Calculated properties

According to r2SCAN+rVV10, a single Mn adatom on Al(111) under 3% of biaxial compression has a nearest-neighbour distance to Al at the preferred adsorption site of 2.63 Å, a height h at the preferred adsorption site, above the top atom of the clean surface of 2.03 Å, a net atomic charge from Bader analysis at the most stable site of -0.06 e and an abs(μ_spin) on the adatom (Hirshfeld, lowest site) of 4.75 μB.